Computed values

PBEsol ΔSCF on r²SCAN+rVV10 geometries gives a C atom (in C4HF5, which has no bond to the surface; bonded to 2 C and F) of reacted hexafluorobutadiene (split into C4HF5 (with H from the slab, with no bond to the surface) and HF (with H from the slab, with no bond to the surface)) on TiN(111) with a complete O monolayer at the would-be N positions and 1/3 ML of H bound to O (adsorbed at a surface density of 1.08 × 10¹⁴ per cm²) (remark: not checked against measurements; an idealized termination; other products may be lower; a charge-transfer final state, so the main line may lie higher) a core-level C 1s binding-energy shift (relative to C bonded to 2 C and F in gaseous C4F6, after adding the adsorbate-free surface's work function) of -3.31 eV.